Computed values

Within mTASK, trigonal Tl₂LiCrH₆ in P-3m1, trigonal is found to have a net magnetization of 0.30 Bohr magnetons per atom. monoclinic CdZrSi₂O₇ in C2, monoclinic (ε_[100] = -1.5%, uniaxial) was studied in DFT (PBEsol), where its hole effective mass (harmonic mean over directions) equals 2.470 mₑ, its strain energy per atom equals 1.610 meV per atom and its applied uniaxial stress (σ > 0 for tension) equals -2.643 GPa.